{"compound": "amorphous SiO2 with 4.1 OH/nm²", "system": "MoO2Br2 adsorbed on a full inhibitor layer of bis(dimethylamino)dimethylsilane (bound by SiMe2(NMe2)2 + H* → SiC4H12N* + C2H7N; 2.1 per nm²), less one molecule per cell,, 1.45 nm² periodic slab, gas held at 10 Pa", "method": "transition-state theory on optB88-vdW//r²SCAN+rVV10", "remark": "not checked against measurements; one patch of a glass that a learned potential made; the reference layer relaxed to a lower form; the slab has a lower form; with estimated vibrations", "log10 of the equilibrium site occupancy (fraction of sites) by the intact molecule at 400 °C, neglecting reactions": -8.1}